DFT results

When LiAuSb (P-43m) is calculated with DFT-PBE (remark: doubtful: it includes the strain energy of another functional's geometry), the energy relative to the F-43m order is 78.83 meV/atom.